Simulation summary

With r2SCAN+rVV10, we obtain for the reaction [C6H6N]* + TiBr4 → Br* + [C6H6N]TiBr3 at a full inhibitor layer of aniline (bound by aniline → C6H6N* + ½ H2; 5.4 per nm²) on bare (111) face of copper (supercell area of 1.48 nm²) (remark: not checked against measurements; a lower path may exist; from a constrained structure, not a true saddle) a transition-state energy (relative to the separated reactants) of 5.67 eV and an activation barrier (from the adsorbed state) of 6.08 eV.
Calculations on the reaction HfCp(NMe2)3 → C11H22HfN3* + H* (by C-H scission; HfCp(NMe2)3 = (cyclopentadienyl)tris(dimethylamido)hafnium) at a full inhibitor layer of (dimethylamino)dimethyl(octyl)silane (bound by SiMe2(nOct)(NMe2) → SiC11H26N* + CH3*; 1.3 per nm²) on bare (110) face of tungsten (supercell area of 1.48 nm²) with r2SCAN+rVV10 (remark: not checked against measurements; an unconfirmed saddle) yield a transition-state energy (relative to the separated reactants) of 0.35 eV, an activation barrier (from the adsorbed state) of 1.30 eV and a shift of the transition-state energy by the inhibitor (inhibited less uninhibited surface, each at its best site) of 3.56 eV.
Calculations on the reaction Ru(tmm)(CO)3 → C7H5O3Ru* + H* (by C-H scission; Ru(tmm)(CO)3 = tricarbonyl(trimethylenemethane)ruthenium) at a full inhibitor layer of octylphosphonic acid (bound by OctPO3H2 → PC8H18O3* + ½ H2; 5.7 per nm²) on bare Ru(0001) (1.57 nm² cell) with r2SCAN+rVV10 (remark: not checked against measurements; an inhibitor lifts off the surface, over an unknown barrier; from a constrained structure, not a true saddle; includes a rearrangement of the surface; the inhibitors move aside, over an unknown barrier) yield a transition-state energy (relative to the separated reactants) of 8.15 eV, an activation barrier (from the adsorbed state) of 8.48 eV and a shift of the transition-state energy by the inhibitor (inhibited less uninhibited surface, each at its best site) of 11.78 eV.
With r2SCAN+rVV10, we obtain for the reaction O-H* + MoCl5 → O-MoCl4* + HCl at a full inhibitor layer of (dimethylamino)dimethyl(octyl)silane (bound by SiMe2(nOct)(NMe2) + H* → SiC10H23* + C2H7N; 2.8 per nm²), less one molecule per cell, on amorphous SiO2 with 4.1 OH per nm² (1.45 nm² cell) (remark: not checked against measurements; one patch of a glass that a learned potential made; the reference layer relaxed to a lower form; the slab has a lower form) a transition-state energy (relative to the separated reactants) of -0.07 eV, an activation barrier (from the adsorbed state) of 0.59 eV, a shift of the transition-state energy by the inhibitor (inhibited less uninhibited surface, each at its best site) of 0.34 eV, a reaction energy (from the separated reactants to the adsorbed products) of -0.09 eV and a reaction energy (from the separated reactants to the separated products) of -0.06 eV.
With r2SCAN+rVV10, we obtain for the reaction Ru(tmm)(CO)3 → Ru(tmm)(CO)2* + CO (Ru(tmm)(CO)3 = tricarbonyl(trimethylenemethane)ruthenium) at a full inhibitor layer of (dimethylamino)trimethylsilane (bound by SiMe3(NMe2) → SiC3H9* + C2H6N*; 0.8 per nm²) on bare amorphous HfO2 (1.19 nm² cell) (remark: not checked against measurements; one patch of a glass that a learned potential made) a transition-state energy (relative to the separated reactants) of 0.61 eV, an activation barrier (from the adsorbed state) of 1.63 eV, a shift of the transition-state energy by the inhibitor (inhibited less uninhibited surface, each at its best site) of 0.46 eV, a reaction energy (from the separated reactants to the adsorbed products) of 0.11 eV and a reaction energy (from the separated reactants to the separated products) of 0.42 eV.
Calculations on the reaction [C4H7O]* + Mo(PhEt)2 → [C4H7O]Mo(PhEt)* + PhEt (Mo(PhEt)2 = bis(ethylbenzene)molybdenum) at a full inhibitor layer of butanal (bound by butanal → C4H7O* + ½ H2; 5.6 per nm²), less one molecule per cell, on bare TiN(100) (1.78 nm² cell) with optB88-vdW//r2SCAN+rVV10 (remark: not checked against measurements; from a constrained structure, not a true saddle; the true top may be higher) yield a transition-state energy (relative to the separated reactants) of 0.32 eV.